Calculations on the decomposition of adsorbed Zn(C2H5)2 to adsorbed Zn(C2H5) and C2H5 over the molybdenum (110) surface with 3.6 preadsorbed C2H5 per square nanometer (slab area 1.12 × 10⁻¹⁴ cm² per cell) with harmonic transition-state theory on rev-vdW-DF2 (remark: this method missed its lab check on clean surfaces' barriers; the layer rearranges into a higher form than its reference, and a lower one may exist; may be too fast, as any rise to the separated fragments isn't counted) yield a log10 of the reaction probability per collision from the gas (300 °C, if the layer doesn't block it) of 0.0.

With r²SCAN on r²SCAN+rVV10 geometries, we obtain for a C atom (in C3H9Si; bonded to 3 H and Si; one of 3 alike) of reacted SiMe3(NHSiMe3) (split into C3H9Si (on Si) and C3H10NSi (on Si)) on bare NiSi (010) substrate (Pnma axes, b < a, c) (coverage 0.44 × 10¹⁴ cm⁻²) (remark: the thin slab distorts; the surface is metastable, as it has a lower form; other products may be lower) a Bader charge of C (ground state) of -0.76 e, a Bader charge of C (with the core hole, counting its charge) of -1.40 e, an adsorbate's gain of Bader electrons with the core hole (which overstates the charge transfer) of 0.72 and a range of the initial-state C 1s shifts over the like atoms (highest less lowest) of 0.13 eV.